We ran r²SCAN on Fe3Al2Si3 [P-1] and found that its formation energy per atom is -0.29 eV per atom.

We ran HSE06 on YMoO3 [Pnma] and found that its mean AM spin splitting at the HSE06 level is 0.015 eV.

When the (110) surface of Fe13Rh3 [P4/mmm] is calculated with r²SCAN, the γ_surf is 2.43 J m⁻².

We ran the RPA on formation and cohesion (on r2SCAN's orbitals) on CaAg2Ge2 [I4/mmm] and found that its E_coh (RPA) is 3.20 eV per atom and its formation energy E_f at the RPA level is -0.24 eV per atom.

We ran HSE06 on Ba4Bi2O9 [P-1] and found that its theoretical minimum direct band gap is 2.24 eV.

We ran AFQMC on cohesion (against r2SCAN) on n = 2 Ruddlesden–Popper Sr3Ti2O7 and found that its change in cohesive energy on going from DFT to auxiliary-field QMC is -0.19 eV per atom.

We ran r²SCAN on a Mn4N3(001) slab [I4/mmm] and found that its γ_surf is 1.12 J m⁻².

When Zr3Ni4Sb4 [I-42m] is calculated with r²SCAN, the density ρ is 7.47 g/cm^3, the ΔE vs. competing phases is -72 meV atom⁻¹ and the cohesive energy (E_coh) is 4.90 eV per atom.